Calculations on the (11-20) surface of LaAlWO6 (P312) (10.1 Å film) with SCAN+rVV10 yield an ionization potential of 7.33 eV.

With DFT (PBEsol), we obtain for the Ag2HgI4(1 0 1) surface (I-42m) (17.0 Å thick film) an ionization potential of 5.79 eV.

With LAK, we obtain for the LiAlO2(1 1 0) surface (I41/amd) (5.5 Å thick film) an ionization potential of 6.29 eV.

With BEEF-vdW, we obtain for the (110) surface of Ni2P2O7 (C2/m) (14.9 Å film) (remark: not the ground state) an ionization potential of 6.97 eV.

With DFT (r2SCAN), we obtain for the ULa2O6(11-20) surface (P-3m1) (3.9 Å thick film) an ionization potential of 5.39 eV.

With DFT-LDA, we obtain for the (010) surface of LaY3S6 (P21/m) (7.9 Å film) an ionization potential of 5.81 eV.

Calculations on a neutral Se-on-S antisite (site 3 of 9) in a sheet of HfSn4S9Se (30-atom cell) with N12-SX yield an ionization potential of 6.72 eV.

With hybrid DFT (HSE06), we obtain for the Na4InBr5(1 0 0) surface (I4/m) (14.4 Å thick film) an ionization potential of 4.60 eV.

With hybrid DFT (HSE06), we obtain for a nanosheet of Sn2HfF8 an ionization potential of 7.23 eV.

Calculations on the CsSnF2Br(0 1 0) surface (Cm) (3.6 Å thick film) with DFT (PBEsol) yield an ionization potential of 5.60 eV.

Calculations on the (11-20) surface of Cd2HgSe2Te (P3m1) (4.4 Å film) with hybrid DFT (HSE06) yield an ionization potential of 5.96 eV.

Calculations on the wurtzite BP(10-10) surface (P63mc) (16.5 Å thick film) with r²SCAN+D4 yield an ionization potential of 5.05 eV.

Calculations on the (11-20) surface of Na2SrO2 (P-3m1) (11.2 Å film) with TM yield an ionization potential of 3.63 eV.

With hybrid DFT (HSE06), we obtain for a nanosheet of PtS2 (Pbca) (2-layer slab) an ionization potential of 6.04 eV.

Calculations on the (11-20) surface of Cd2Zn3S2Se3 (R3m) (8.0 Å film) with r²SCAN+D4 yield an ionization potential of 6.06 eV.

With HISS+SOC, we obtain for the (001) surface of AgPbAsS3 (P21/c) (7.3 Å film) an ionization potential of 5.87 eV.

Calculations on the (110) surface of CaZnP (C2/m) (3.7 Å film) with hybrid DFT (HSE06) yield an ionization potential of 4.23 eV.

With DFT (PBEsol), we obtain for the (001) surface of Si (C2/m) (12.5 Å film, hydrogen-capped) an ionization potential of 4.44 eV.

With HISS, we obtain for the InCrO3(0001) surface (R-3) (9.4 Å thick film) an ionization potential of 6.58 eV.

Calculations on the BaMnWO6(11-20) surface (P312) (7.6 Å thick film) with DFT (r2SCAN) yield an ionization potential of 6.04 eV.

With DFT (PBEsol), we obtain for a nanosheet of Ge2AlTaO6 an ionization potential of 5.83 eV.

With revTPSS, we obtain for the MgPb4S4Se(1 0 0) surface (Imm2) (4.1 Å thick film) an ionization potential of 4.75 eV.

Calculations on a neutral Se-on-In antisite (site 7 of 8) in a sheet of In8Te2Se3S3 (32-atom cell) with DFT (PBEsol) (remark: doubtful: the cell, or its vacuum, may be too small for this result) yield an ionization potential of 5.09 eV.

With SOGGA, we obtain for Cl_{F} (2-fold site) in a sheet of PtOF2 (sublattice concentration 1/16) (remark: doubtful) an ionization potential of 7.99 eV.

With DFT (r2SCAN), we obtain for the (010) surface of SrVO3 (P21/m) (7.9 Å film) an ionization potential of 3.36 eV.

With hybrid DFT (HSE06), we obtain for the CoSb2-type RhP2(1 0 0) surface (15.8 Å thick film) an ionization potential of 5.54 eV.

With OFR2, we obtain for the ZnGePAs(0 1 0) surface (Cc) (15.7 Å thick film) an ionization potential of 5.11 eV.

Calculations on the Bi2InS4I(0 1 0) surface (C2/m) (9.8 Å thick film) with DFT (PBEsol) yield an ionization potential of 5.68 eV.

With HISS+SOC, we obtain for a thin film exposing the (110) face of MgSbSe2Br (thickness: approx. 11 Å, indexing: ordered cell, substitution: Cl for outermost Br) an ionization potential of 6.42 eV.

With DFT (r2SCAN), we obtain for the SnGeSSe(1 0 0) surface (Pmmn) (8.0 Å thick film) an ionization potential of 4.79 eV.

Calculations on the ScAlN2(1 0 0) surface (P4/nmm) (12.3 Å thick film) with HSEsol yield an ionization potential of 4.49 eV.

Calculations on the (11-20) surface of BaNbRhO6 (P312) (7.9 Å film) with HISS yield an ionization potential of 7.55 eV.